First-principles data

CF2 adsorbed on Si(100)-(2×1), with one F on each dimer atom, coverage 0.85 per nm², reacted: its C on 2 Si, inserted into a surface bond, and in the surface 1 Si-Si bond opened | r2SCAN+rVV10 (remark: not checked against measurements; other products may be lower) | reactive adsorption energy from the gas (negative if exothermic): -2.66 eV
atomic Cl adsorbed on α-cristobalite SiO2(101) with 4.9 OCH3 per nm², coverage 0.61 per nm², reacted: CH3Cl (with CH3 from the surface, unbound) | rev-vdW-DF2//r2SCAN+rVV10 (remark: not checked against measurements; other products may be lower) | reactive adsorption energy from the gas (negative if exothermic): -0.86 eV